DFT results

PET-OMAD-S (machine-learned potential) gives TiWO5 in Pmn21 a B0 of 148 GPa.

DFT (PBEsol) gives ordered Hf₀.₅Zr₀.₅N in #187 a B0 of 272 GPa.

PET-OMat-S (machine-learned potential) gives TiSi₂C₃ in #156 a B0 of 184 GPa.

PET-MAD-S 1.6 (machine-learned potential) predicts that ordered In₀.₇₅Ga₁.₂₅NAs in #156 has a B0 of 88 GPa.